{"compound": "Ta4Ru3", "space_group": "P6/mmm", "method": "r2SCAN", "calculated bandgap energy [eV]": 0.00}